Simulation summary

We ran vdW-DF2 on BuSH adsorbed on bare Rh(111) (coverage 1.01 per nm², intact) (remark: at best metastable, as a reacted form is lower in r2SCAN+rVV10) and found that its shortest bond from adsorbate S to surface Rh is 2.38 Å.